Computed values

[hybrid DFT (HSE06)] Fe₂Co₅Zn (space group I4/mmm): net moment = 1.87 μB/atom